SiO₂ [P3₁21, trigonal], brittle cleavage parallel to the (11-20) crystallographic plane, alpha-quartz phase, O termination on both faces, corrugated cut with an interlock depth of 1.05 Å by r2SCAN → rigid decohesion energy at an opening of 1.05 Å 4.681 J m⁻², rigid decohesion energy at an opening of 1.4 Å 5.934 J m⁻², rigid decohesion energy at an opening of 1.9 Å 6.964 J m⁻², rigid decohesion energy at an opening of 2.6 Å 7.400 J m⁻², rigid decohesion energy at an opening of 3.6 Å 7.523 J m⁻²
H-transfer step from adsorbed CHC(O)CHC(CH)O to the Ir(100) surface, CHC(O)CHC(CH)O* → CHC(O)CC(CH)O* + H* by rev-vdW-DF2 (remark: this method missed its lab check; the barrier may be far too high, as the top wasn't joined to the reactant; no saddle, as the path falls straight to the products) → barrier along the proposed path, relative to the adsorbed reactant 0.57 eV